Simulation summary

Zr<sub>3</sub>Sc<sub>3</sub>Ru<sub>2</sub>Pt<sub>4</sub> [I4/mmm] by r2SCAN+D3(BJ)+SOC → electronic density of states near the Fermi level (within about 0.4 eV) 0.592 states/eV per atom
MgZnO<sub>2</sub> [P4/mmm], at 5 GPa by LDA → volume per atom 9.0 Å3/atom
Ba3As2 [P-3m1] by PBEsol+D3 (remark: doubtful: it includes the strain energy of another functional's geometry) → ΔE<sub>f</sub> -1.20 eV atom⁻¹
FeCdSn<sub>2</sub>SbAs<sub>3</sub> [Cm] by MS1 (remark: not the ground state) → computed VBM–CBM gap 0.00 eV
TaVIr<sub>6</sub>Al<sub>4</sub> [I4/mmm], +2.4% uniaxial strain along [001] by HSE06 → lowest zone-center optical phonon frequency (negative if imaginary) 83.00 cm-1
tetragonal ordered In0.25Ga0.25Al0.5Sb [#115] by PBEsol+D3 → computed VBM–CBM gap 0.55 eV
Ag<sub>7</sub>P [Fm-3m] by r²SCAN (remark: doubtful) → electronic density of states near the Fermi level (within about 0.2 eV) 0.275 states/eV per atom
fluorite-type CoSi<sub>2</sub>, +2.25% shear strain between [110] and [001] by HSE03 → computed VBM–CBM gap 0.00 eV
Ga<sub>5</sub>P<sub>4</sub>As [I-4m2] by AM05 (remark: doubtful: it includes the strain energy of another functional's geometry) → ΔE<sub>f</sub> -0.39 eV atom⁻¹
TaMoCuPt [Pmmm] by MACE-MPA-0 (machine-learned potential) → bulk modulus 249 GPa
MnCo<sub>4</sub>Tl<sub>2</sub>In [Pmmm] by HSE06 (remark: doubtful: the cell isn't fully relaxed) → volume per atom 17.3 Å3/atom
F [R-3m] by RS-DDH → computed VBM–CBM gap 10.43 eV